DFT results

crystal & symmetry & case & method & calculated E$_{gap}$ [eV] \\
\hline
TiPtGe & P4/nmm & +2.25% biaxial strain in the (001) plane & PBEsol & 0.00 \\